First-principles data

GeSi2O6 (C2), neutral Ge vacancy, 36-atom cell, from the pure elements by r2SCAN+D3(BJ) (remark: doubtful: it includes the strain energy of another functional's geometry) => defect formation enthalpy ΔH$_f$ 12.76 eV
TaMoC$_2$ (P-6m2) by DFT (LDA) => lowest optical phonon frequency at Γ (imaginary shown as negative) 163.8 cm-1
Ba$_2$MnO$_3$ (C2/c), gallium atom occupying a manganese lattice site (GaMn), 1 in 4 by DFT-HSE06 (remark: not the ground state; doubtful) => calculated maximum gap around the Fermi energy 0.772 eV
Al, thin film exposing the (111) face, about 12 Å thick, with Cu for the outermost Al by DFT (LDA) (remark: doubtful: the k-mesh, or the interpolation on it, may be too coarse) => electronic density of states near the Fermi level (within about 0.2 eV) 0.305 states/eV per atom